compound; space group; case; theory; remark; density of states within about 0.2 eV of the Fermi level [states/eV per atom]
MgScAu2; Fm-3m; (110) surface, 14.0 Å film; PBEsol; -; 0.566
YbHg2; -; (11-20) surface slab, around 10 angstroms thick, outermost mercury swapped out for silver; HSE06; doubtful; 0.429